Computed values

compound	symmetry	system	method	remark	result
Cr1 Mn1 O4	Cmcm, #63	-	PBEsol+DMFT	not the ground state	largest screened d-shell local moment in the paramagnetic phase 4.629 μB; maximum instantaneous local moment of a d shell 4.672 μB
Zr4Mn3Rh	P4/mmm	-	PBEsol+DMFT	doubtful: the result may owe much to the strain of another method's geometry	largest screened d-shell local moment in the paramagnetic phase 2.063 μB; maximum instantaneous local moment of a d shell 2.750 μB
CuAl2-type dimolybdenum boride	-	-	PBEsol+DMFT	-	largest screened d-shell local moment in the paramagnetic phase 0.076 μB; maximum instantaneous local moment of a d shell 1.735 μB; quasiparticle mass renormalization 1.094
Ti2Cd	I4/mmm	-	PBEsol+DMFT	-	largest screened d-shell local moment in the paramagnetic phase 0.122 μB; maximum instantaneous local moment of a d shell 1.698 μB; quasiparticle mass renormalization 1.202
Fe1 Mg1 Pd2	Pmmm, #47	-	PBEsol+DMFT	not the ground state	largest screened d-shell local moment in the paramagnetic phase 2.809 μB; maximum instantaneous local moment of a d shell 2.900 μB
B2 Co3 Sc1	P6/mmm, #191	-	PBEsol+DMFT	-	largest screened d-shell local moment in the paramagnetic phase 0.130 μB; maximum instantaneous local moment of a d shell 1.407 μB; quasiparticle mass renormalization 1.293
Co1 Ni1 W8	P4/n, #85	superlattice, 2/2 stacking	PBEsol+DMFT	-	largest screened d-shell local moment in the paramagnetic phase 0.896 μB; maximum instantaneous local moment of a d shell 1.646 μB; quasiparticle mass renormalization 1.547
MoAs (molybdenum monoarsenide)	P-6m2, #187	-	PBEsol+DMFT	-	largest screened d-shell local moment in the paramagnetic phase 0.098 μB; maximum instantaneous local moment of a d shell 1.749 μB; quasiparticle mass renormalization 1.116
BaCoRhAsP	C222	1 + 1 superlattice	PBEsol+DMFT	-	largest screened d-shell local moment in the paramagnetic phase 0.322 μB; maximum instantaneous local moment of a d shell 1.447 μB; quasiparticle mass renormalization 1.297
CrC (chromium monocarbide)	P6_3/mmc, #194	-	PBEsol+DMFT	-	largest screened d-shell local moment in the paramagnetic phase 0.254 μB; maximum instantaneous local moment of a d shell 1.880 μB; quasiparticle mass renormalization 1.360
HoTiGe	P4/nmm	-	PBEsol+DMFT	-	largest screened d-shell local moment in the paramagnetic phase 0.328 μB; maximum instantaneous local moment of a d shell 1.661 μB; quasiparticle mass renormalization 1.231
Ca1 Nb2 O6 Sr1	P4/mmm, #123	superlattice, 1/1 stacking	PBEsol+DMFT	-	largest screened d-shell local moment in the paramagnetic phase 0.165 μB; maximum instantaneous local moment of a d shell 1.491 μB; quasiparticle mass renormalization 1.211
VZnAl2	I-4m2	-	PBEsol+DMFT	-	largest screened d-shell local moment in the paramagnetic phase 0.487 μB; maximum instantaneous local moment of a d shell 1.980 μB; quasiparticle mass renormalization 1.437
Co3 Pd1 Pt1	Imm2, #44	-	PBEsol+DMFT	-	largest screened d-shell local moment in the paramagnetic phase 1.300 μB; maximum instantaneous local moment of a d shell 1.790 μB; quasiparticle mass renormalization 2.912
Au2 Co1 Cu2 In2 Ni1	Pmmm, #47	superlattice, 2/2 stacking	PBEsol+DMFT	not the ground state	largest screened d-shell local moment in the paramagnetic phase 0.820 μB; maximum instantaneous local moment of a d shell 1.552 μB; quasiparticle mass renormalization 1.883
Mn3 O1 Ti3	P-31m, #162	superlattice, 2/2 stacking	PBEsol+DMFT	-	largest screened d-shell local moment in the paramagnetic phase 3.137 μB; maximum instantaneous local moment of a d shell 3.421 μB
Ca1 Ni3 Ru2	P6/mmm, #191	-	PBEsol+DMFT	-	largest screened d-shell local moment in the paramagnetic phase 0.356 μB; maximum instantaneous local moment of a d shell 1.546 μB; quasiparticle mass renormalization 1.755
YNiPtB2C	Cmme	1 + 1 superlattice	PBEsol+DMFT	-	largest screened d-shell local moment in the paramagnetic phase 0.052 μB; maximum instantaneous local moment of a d shell 1.044 μB; quasiparticle mass renormalization 1.088
Cu3 Ir2 Ru3	P-6m2, #187	superlattice, 1/1 stacking	PBEsol+DMFT	-	largest screened d-shell local moment in the paramagnetic phase 0.234 μB; maximum instantaneous local moment of a d shell 1.597 μB; quasiparticle mass renormalization 1.164
Ni1 Pd1 Si1	P4/nmm, #129	-	PBEsol+DMFT	-	largest screened d-shell local moment in the paramagnetic phase 0.022 μB; maximum instantaneous local moment of a d shell 0.955 μB; quasiparticle mass renormalization 1.096
W4Co	I4/m	-	PBEsol+DMFT	-	largest screened d-shell local moment in the paramagnetic phase 0.874 μB; maximum instantaneous local moment of a d shell 1.635 μB; quasiparticle mass renormalization 1.746
Co1 Ni1 Si2	Pmm2, #25	superlattice, 3/3 stacking	PBEsol+DMFT	-	largest screened d-shell local moment in the paramagnetic phase 0.269 μB; maximum instantaneous local moment of a d shell 1.344 μB; quasiparticle mass renormalization 1.526
Co1 Ge2 Ni3	P4mm, #99	-	PBEsol+DMFT	-	largest screened d-shell local moment in the paramagnetic phase 0.305 μB; maximum instantaneous local moment of a d shell 1.420 μB; quasiparticle mass renormalization 1.470
Ru1 Sc2	P4/mmm, #123	-	PBEsol+DMFT	-	largest screened d-shell local moment in the paramagnetic phase 0.061 μB; maximum instantaneous local moment of a d shell 1.426 μB; quasiparticle mass renormalization 1.017
Al1 Mo6 Pt1	Pm-3, #200	superlattice, 1/1 stacking	PBEsol+DMFT	-	largest screened d-shell local moment in the paramagnetic phase 0.000 μB; maximum instantaneous local moment of a d shell 1.767 μB; quasiparticle mass renormalization 1.099
IrCo2Ni2	P4/m	1 + 1 superlattice	PBEsol+DMFT	-	largest screened d-shell local moment in the paramagnetic phase 0.734 μB; maximum instantaneous local moment of a d shell 1.616 μB; quasiparticle mass renormalization 1.911
Cd2 Fe1 Ni1 Zn4	P4/mmm, #123	-	PBEsol+DMFT	-	largest screened d-shell local moment in the paramagnetic phase 1.759 μB; maximum instantaneous local moment of a d shell 2.158 μB; quasiparticle mass renormalization 4.342
Ir2Co3	I4/mmm	-	PBEsol+DMFT	-	largest screened d-shell local moment in the paramagnetic phase 0.643 μB; maximum instantaneous local moment of a d shell 1.594 μB; quasiparticle mass renormalization 1.774
Ge1 Mn2 Pd4 Si1	C2/m, #12	superlattice, 2/2 stacking	PBEsol+DMFT	-	largest screened d-shell local moment in the paramagnetic phase 3.806 μB; maximum instantaneous local moment of a d shell 3.901 μB
Fe1 Mn2 Ni4 Pt1	Amm2, #38	-	PBEsol+DMFT	-	largest screened d-shell local moment in the paramagnetic phase 3.441 μB; maximum instantaneous local moment of a d shell 3.628 μB
Co2 Cr1 Ru1	I-4m2, #119	-	PBEsol+DMFT	-	largest screened d-shell local moment in the paramagnetic phase 0.399 μB; maximum instantaneous local moment of a d shell 2.054 μB; quasiparticle mass renormalization 1.532
As1 Cr1 Mn1 P1	Pm, #6	superlattice, 1/1 stacking	PBEsol+DMFT	-	largest screened d-shell local moment in the paramagnetic phase 1.438 μB; maximum instantaneous local moment of a d shell 2.334 μB; quasiparticle mass renormalization 2.314